We ran HSE06 hybrid DFT on Be(OH)F (Pmn2_1, orthorhombic) and found that its cell volume per atom is 8.5 Å³ per atom.

We ran r2SCAN meta-GGA on Mg2CdIn (I4/mmm) and found that its cell volume per atom is 21.9 Å³ per atom.